Simulation summary

[GGA-PBEsol] Ir–GaP(110) interface: log₁₀ D(E_midgap) = 14.53 per eV and cm², ideal work of separation = 5.82 J m⁻²
[GGA-PBEsol] Ti/Si(3 ML)/GaAs(110): log₁₀ D(E_midgap) = 13.58 per eV and cm², ideal work of separation = 2.44 J m⁻²
[GGA-PBEsol] Ca/2-plane ZnS/GaP(110) with H at the Ca/ZnS interface: log₁₀ D(E_midgap) = 12.85 per eV and cm², ideal work of separation = 1.45 J m⁻²